Formula & Symmetry & Case & Method & Result \\
\hline
SrPtO3 & P63cm & - & DFT (r2SCAN) & computed energy band gap 2.25 eV \\
monoclinic ordered Hf₀.₅Zr₀.₅O₂ & P2₁/c, No. 14 & (12-1) surface plane, against: InP & HSE06, as a correction to r²SCAN & ionisation energy calculated with HSE06 8.20 eV; EA (HSE06) 2.71 eV \\